Calculated properties

With HSE06, we obtain for Cl on O's site in amorphous InGaZnO4 (cooled at 3 K/ps) (at an O site originally bonded to Ga at 1.88 Å, Zn at 2.02 Å, Zn at 2.10 Å, In at 2.29 Å) (remark: a learned potential made the glass; not checked against measurements; one site in one model; includes a lasting rearrangement of the glass) an O vacancy filling energy relative to ½Cl2 (q = 0 empty, q = +1 filled, EF at the CBM, negative if exothermic) of -2.15 eV and an O vacancy filling energy relative to ½Cl2 (q = +2 empty, q = +1 filled, EF at the CBM, negative if exothermic) of -1.77 eV.
Calculations on one N atom replacing one O atom in amorphous In-Ga oxide (In:Ga atomic ratio 1:2) (O site coordinated by two Ga (1.85, 2.21 Å) and two In (2.12, 2.19 Å) in the pristine host) with HSE06 (relaxed in HSE06) (remark: a learned potential made the glass; not checked against measurements, and a related check on crystals missed; one site in one model) yield an O vacancy filling energy relative to ½N2 (q = 0 empty, q = -1 filled, EF at the CBM, negative if exothermic) of -0.97 eV and an O vacancy filling energy relative to ½N2 (q = +2 empty, q = -1 filled, EF at the CBM, negative if exothermic) of -1.89 eV.
Calculations on F on O's site in amorphous In-Ga-Zn oxide (In:Ga:Zn = 5:1:3) (at an O site originally bonded to Zn at 1.90 Å, Zn at 2.10 Å, In at 2.11 Å, In at 2.15 Å) with r2SCAN (remark: a learned potential made the glass; not checked against measurements; one site in one model) yield an O vacancy filling energy relative to ½F2 (q = 0 empty, q = +1 filled, EF at the CBM, negative if exothermic) of -4.74 eV and an O vacancy filling energy relative to ½F2 (q = +2 empty, q = +1 filled, EF at the CBM, negative if exothermic) of -4.52 eV.
With r2SCAN, we obtain for F on O's site in amorphous In-Ga-Zn oxide (In:Ga:Zn = 1:4:1) (at an O site originally bonded to Zn at 1.96 Å, Zn at 1.98 Å, Ga at 2.02 Å, In at 2.17 Å) (remark: a learned potential made the glass; not checked against measurements; one site in one model) an O vacancy filling energy relative to ½F2 (q = 0 empty, q = +1 filled, EF at the CBM, negative if exothermic) of -4.82 eV and an O vacancy filling energy relative to ½F2 (q = +2 empty, q = +1 filled, EF at the CBM, negative if exothermic) of -4.67 eV.
Calculations on F on O's site in amorphous In-Ga-Zn oxide (In:Ga:Zn = 1:3:2) (at an O site originally bonded to Ga at 1.89 Å, Zn at 1.99 Å, Zn at 1.99 Å, Zn at 2.00 Å) with DD-PBE0 (remark: a learned potential made the glass; not checked against measurements; one site in one model) yield an O vacancy filling energy relative to ½F2 (q = 0 empty, q = +1 filled, EF at the CBM, negative if exothermic) of -4.02 eV and an O vacancy filling energy relative to ½F2 (q = +2 empty, q = +1 filled, EF at the CBM, negative if exothermic) of -4.56 eV.
With HSE06, we obtain for one F atom replacing one O atom in amorphous In-Zn oxide (In:Zn atomic ratio 2:1) (at an O site with original In–O bond lengths of 2.09, 2.09 and 2.12 Å) (remark: a learned potential made the glass; not checked against measurements; one site in one model) an O vacancy filling energy relative to ½F2 (q = 0 empty, q = +1 filled, EF at the CBM, negative if exothermic) of -4.44 eV and an O vacancy filling energy relative to ½F2 (q = +2 empty, q = +1 filled, EF at the CBM, negative if exothermic) of -3.30 eV.
Calculations on the N_O defect in a-In-Ga-Zn-O with a cation ratio of In:Ga:Zn = 1:2:1 (in place of an O atom that had two Ga neighbors at 1.85 and 1.86 Å and one In neighbor at 2.22 Å) with HSE06 (relaxed in HSE06) (remark: a learned potential made the glass; not checked against measurements, and a related check on crystals missed; one site in one model; includes a lasting rearrangement of the glass) yield an O vacancy filling energy relative to ½N2 (q = 0 empty, q = -1 filled, EF at the CBM, negative if exothermic) of -0.33 eV and an O vacancy filling energy relative to ½N2 (q = +2 empty, q = -1 filled, EF at the CBM, negative if exothermic) of 0.32 eV.
With HSE06, we obtain for the N_O defect in a-In-Ga-Zn-O with a cation ratio of In:Ga:Zn = 10:1:1 (mean over 3 sites with 4 In around the replaced O) (remark: a learned potential made the glass; not checked against measurements, and a related check on crystals missed; the sites that gave a value needn't be typical) an O vacancy filling energy relative to ½N2 (q = 0 empty, q = -1 filled, EF at the CBM, negative if exothermic) of 0.72 eV and an O vacancy filling energy relative to ½N2 (q = +2 empty, q = -1 filled, EF at the CBM, negative if exothermic) of 0.89 eV.
With HSE06, we obtain for one N atom replacing one O atom in amorphous Ga-Zn oxide (Ga:Zn atomic ratio 1:1) (in place of an O atom that had two Ga neighbors at 1.80 and 1.83 Å and one Zn neighbor at 1.95 Å) (remark: a learned potential made the glass; not checked against measurements, and a related check on crystals missed; one site in one model) an O vacancy filling energy relative to ½N2 (q = 0 empty, q = -1 filled, EF at the CBM, negative if exothermic) of 0.32 eV and an O vacancy filling energy relative to ½N2 (q = +2 empty, q = -1 filled, EF at the CBM, negative if exothermic) of -1.08 eV.
Calculations on one F atom replacing one O atom in amorphous In-Zn oxide (In:Zn atomic ratio 1:2) (at an O site with original bond lengths of 1.92, 1.99 and 2.06 Å (Zn–O) and 2.28 Å (In–O)) with DD-PBE0 (remark: a learned potential made the glass; not checked against measurements; one site in one model; includes a lasting rearrangement of the glass) yield an O vacancy filling energy relative to ½F2 (q = 0 empty, q = +1 filled, EF at the CBM, negative if exothermic) of -4.31 eV and an O vacancy filling energy relative to ½F2 (q = +2 empty, q = +1 filled, EF at the CBM, negative if exothermic) of -4.50 eV.
Calculations on the F_O defect in a-In-Ga-Zn-O with a cation ratio of In:Ga:Zn = 3:2:1 (O site, original bond lengths 2.00 Å (Ga) and 2.15, 2.17, 2.23 Å (In)) with r2SCAN (remark: a learned potential made the glass; not checked against measurements; one site in one model) yield an O vacancy filling energy relative to ½F2 (q = 0 empty, q = +1 filled, EF at the CBM, negative if exothermic) of -5.19 eV and an O vacancy filling energy relative to ½F2 (q = +2 empty, q = +1 filled, EF at the CBM, negative if exothermic) of -4.00 eV.
With HSE06, we obtain for N on O's site in amorphous Ga-Zn oxide (Ga:Zn = 1:5) (at an O site originally bonded to Ga at 1.87 Å, Zn at 2.02 Å, Zn at 2.03 Å, Zn at 2.12 Å) (remark: a learned potential made the glass; not checked against measurements, and a related check on crystals missed; one site in one model) an O vacancy filling energy relative to ½N2 (q = 0 empty, q = -1 filled, EF at the CBM, negative if exothermic) of -0.28 eV and an O vacancy filling energy relative to ½N2 (q = +2 empty, q = -1 filled, EF at the CBM, negative if exothermic) of -0.37 eV.
With HSE06, we obtain for F on O's site in amorphous Ga-Zn oxide (Ga:Zn = 1:2) (at an O site originally bonded to Ga at 1.87 Å, Zn at 1.99 Å, Zn at 2.20 Å, Zn at 2.21 Å) (remark: a learned potential made the glass; not checked against measurements; one site in one model) an O vacancy filling energy relative to ½F2 (q = 0 empty, q = +1 filled, EF at the CBM, negative if exothermic) of -3.76 eV and an O vacancy filling energy relative to ½F2 (q = +2 empty, q = +1 filled, EF at the CBM, negative if exothermic) of -5.03 eV.
With HISS, we obtain for one F atom replacing one O atom in amorphous In-Zn oxide (In:Zn atomic ratio 1:1) (at an O site with original bond lengths of 1.92, 1.96 and 2.04 Å (Zn–O) and 2.21 Å (In–O)) (remark: a learned potential made the glass; not checked against measurements; one site in one model; includes a lasting rearrangement of the glass) an O vacancy filling energy relative to ½F2 (q = 0 empty, q = +1 filled, EF at the CBM, negative if exothermic) of -5.16 eV and an O vacancy filling energy relative to ½F2 (q = +2 empty, q = +1 filled, EF at the CBM, negative if exothermic) of -4.74 eV.
Calculations on one F atom replacing one O atom in amorphous In-Ga oxide (In:Ga atomic ratio 1:5) (at an O site with original Ga–O bond lengths of 1.83, 1.95 and 1.95 Å) with HSE06 (remark: a learned potential made the glass; not checked against measurements; one site in one model) yield an O vacancy filling energy relative to ½F2 (q = 0 empty, q = +1 filled, EF at the CBM, negative if exothermic) of -4.82 eV and an O vacancy filling energy relative to ½F2 (q = +2 empty, q = +1 filled, EF at the CBM, negative if exothermic) of -4.82 eV.
With HISS, we obtain for Cl on O's site in amorphous In-Zn oxide (In:Zn = 1:3) (at an O site originally bonded to Zn at 1.92 Å, Zn at 2.15 Å, In at 2.17 Å, In at 2.43 Å) (remark: a learned potential made the glass; not checked against measurements; one site in one model) an O vacancy filling energy relative to ½Cl2 (q = 0 empty, q = +1 filled, EF at the CBM, negative if exothermic) of -1.72 eV and an O vacancy filling energy relative to ½Cl2 (q = +2 empty, q = +1 filled, EF at the CBM, negative if exothermic) of -2.16 eV.
With HSE06, we obtain for one F atom replacing one O atom in amorphous In-Zn oxide (In:Zn atomic ratio 5:1) (O site, original bond lengths 2.07 Å (Zn) and 2.16, 2.19, 2.33 Å (In)) (remark: a learned potential made the glass; not checked against measurements; one site in one model) an O vacancy filling energy relative to ½F2 (q = 0 empty, q = +1 filled, EF at the CBM, negative if exothermic) of -5.05 eV and an O vacancy filling energy relative to ½F2 (q = +2 empty, q = +1 filled, EF at the CBM, negative if exothermic) of -3.31 eV.
With HSE06, we obtain for the N_O defect in a-In-Ga-Zn-O with a cation ratio of In:Ga:Zn = 2:1:1 (O site, original bond lengths 1.98 Å (Zn) and 2.07, 2.15, 2.28 Å (In)) (remark: a learned potential made the glass; not checked against measurements, and a related check on crystals missed; one site in one model) an O vacancy filling energy relative to ½N2 (q = 0 empty, q = -1 filled, EF at the CBM, negative if exothermic) of 1.31 eV and an O vacancy filling energy relative to ½N2 (q = +2 empty, q = -1 filled, EF at the CBM, negative if exothermic) of 0.97 eV.
With r2SCAN, we obtain for one N atom replacing one O atom in amorphous In-Ga oxide (In:Ga atomic ratio 1:1) (in place of an O atom that was bonded to two Ga (1.82, 2.01 Å) and two In (2.16, 2.20 Å)) (remark: a learned potential made the glass; not checked against measurements, and a related check on crystals missed; one site in one model; includes a lasting rearrangement of the glass) an O vacancy filling energy relative to ½N2 (q = 0 empty, q = -1 filled, EF at the CBM, negative if exothermic) of 0.88 eV and an O vacancy filling energy relative to ½N2 (q = +2 empty, q = -1 filled, EF at the CBM, negative if exothermic) of 1.95 eV.
Calculations on N on O's site in amorphous Ga-Zn oxide (Ga:Zn = 5:1) (at an O site originally bonded to Ga at 1.83 Å, Ga at 1.84 Å, Ga at 1.92 Å) with HSE06 (relaxed in HSE06) (remark: a learned potential made the glass; not checked against measurements, and a related check on crystals missed; one site in one model) yield an O vacancy filling energy relative to ½N2 (q = 0 empty, q = -1 filled, EF at the CBM, negative if exothermic) of -0.72 eV and an O vacancy filling energy relative to ½N2 (q = +2 empty, q = -1 filled, EF at the CBM, negative if exothermic) of -3.28 eV.
Calculations on fluorine substituting for oxygen in amorphous In2O3 (at an O site with original In–O bond lengths of 2.09, 2.10 and 2.17 Å) with r2SCAN (remark: a learned potential made the glass; not checked against measurements; one site in one model) yield an O vacancy filling energy relative to ½F2 (q = 0 empty, q = +1 filled, EF at the CBM, negative if exothermic) of -5.54 eV and an O vacancy filling energy relative to ½F2 (q = +2 empty, q = +1 filled, EF at the CBM, negative if exothermic) of -4.44 eV.
With r2SCAN, we obtain for fluorine substituting for oxygen in amorphous Ga2O3 (at an O site with original Ga–O bond lengths of 1.82, 1.91 and 1.95 Å) (remark: a learned potential made the glass; not checked against measurements; one site in one model) an O vacancy filling energy relative to ½F2 (q = 0 empty, q = +1 filled, EF at the CBM, negative if exothermic) of -4.57 eV and an O vacancy filling energy relative to ½F2 (q = +2 empty, q = +1 filled, EF at the CBM, negative if exothermic) of -4.91 eV.
With HSE06, we obtain for one N atom replacing one O atom in amorphous In-Ga oxide (In:Ga atomic ratio 3:1) (arithmetic mean of 4 sites, each with 3 In and 1 Ga adjacent to the replaced O atom) (remark: a learned potential made the glass; not checked against measurements, and a related check on crystals missed) an O vacancy filling energy relative to ½N2 (q = +2 empty, q = -1 filled, EF at the CBM, negative if exothermic) of 0.90 eV.
With DD-PBE0, we obtain for N on O's site in amorphous In-Zn oxide (In:Zn = 1:5) (at an O site originally bonded to Zn at 1.96 Å, Zn at 1.99 Å, Zn at 2.01 Å, Zn at 2.09 Å) (remark: a learned potential made the glass; not checked against measurements, and a related check on crystals missed; one site in one model) an O vacancy filling energy relative to ½N2 (q = 0 empty, q = -1 filled, EF at the CBM, negative if exothermic) of 0.20 eV and an O vacancy filling energy relative to ½N2 (q = +2 empty, q = -1 filled, EF at the CBM, negative if exothermic) of 0.16 eV.
With HSE06 (relaxed in HSE06), we obtain for one F atom replacing one O atom in amorphous In-Ga oxide (In:Ga atomic ratio 2:1) (in place of an O atom that was bonded to two Ga (1.92, 1.93 Å) and two In (2.12, 2.17 Å)) (remark: a learned potential made the glass; not checked against measurements; one site in one model) an O vacancy filling energy relative to ½F2 (q = 0 empty, q = +1 filled, EF at the CBM, negative if exothermic) of -4.80 eV and an O vacancy filling energy relative to ½F2 (q = +2 empty, q = +1 filled, EF at the CBM, negative if exothermic) of -4.38 eV.